We ran ωB97M-V//ωB97X-D3(BJ) on the gas-phase dissociation SiMe(OSiH3)⁻ → Si(OSiH3)⁻ + CH3 (remark: not checked against measurements) and found that its ΔE_diss(0 K) is 2.83 eV. When the gas-phase dissociation GeOI2⁺ → GeOI + I⁺ is calculated with ωB97M-V//ωB97X-D3(BJ) (remark: not checked against measurements), the ΔE_diss(0 K) is 2.77 eV. We ran ωB97M-V//ωB97X-D3(BJ) on the gas-phase dissociation SnH2(OH2)⁺ (in loosely held pieces) → SnH2⁺ (as loosely held pieces) + H2O (remark: not checked against measurements) and found that its ΔE_diss(0 K) is 1.10 eV. When the gas-phase dissociation CHF2Cl⁻ (in loosely held pieces) → CHF2 + Cl⁻ is calculated with ωB97M-V//ωB97X-D3(BJ) (remark: not checked against measurements), the ΔE_diss(0 K) is 0.57 eV. We ran ωB97M-V//ωB97X-D3(BJ) on anion dissociation (CHF2⁻ → CF2 + H⁻, gas phase) (remark: not checked against measurements) and found that its ΔE_diss(0 K) is 2.61 eV. We ran ωB97M-V//ωB97X-D3(BJ) on the gas-phase dissociation GeMe2I2⁻ → GeMe2I⁻ + I (remark: not checked against measurements) and found that its ΔE_diss(0 K) is 1.84 eV. We ran ωB97M-V//ωB97X-D3(BJ) on the gas-phase dissociation ZnMe(NHtBu)⁻ → ZnMe + NHtBu⁻ (remark: not checked against measurements; the ion is at best metastable) and found that its ΔE_diss(0 K) is 2.25 eV. We ran ωB97M-V//ωB97X-D3(BJ) on the gas-phase dissociation HfCl4(NHMe2)⁺ (in loosely held pieces) → HfCl3(NHMe2) + Cl⁺ (remark: not checked against measurements) and found that its ΔE_diss(0 K) is 9.15 eV. When the gas-phase unimolecular decomposition of the ZrH2 cation to ZrH + H⁺ is calculated with ωB97M-V//ωB97X-D3(BJ) (remark: not checked against measurements; a ground state's spin is unsure), the ΔE_diss(0 K) is 9.64 eV. We ran ωB97M-V//ωB97X-D3(BJ) on NbO(OH)3⁺ → Nb(OH)3⁺ + O (gas phase) (remark: not checked against measurements) and found that its ΔE_diss(0 K) is 3.72 eV. We ran ωB97M-V//ωB97X-D3(BJ) on the gas-phase dissociation GeMe2I⁻ → GeMe2 + I⁻ (remark: not checked against measurements; a structure keeps a stray imaginary mode) and found that its ΔE_diss(0 K) is 1.12 eV. We ran ωB97M-V//ωB97X-D3(BJ) on the gas-phase dissociation CuH(acac)⁺ (rearranged) → Cu(acac) + H⁺ (acac: acetylacetonato) (remark: not checked against measurements) and found that its ΔE_diss(0 K) is 9.02 eV.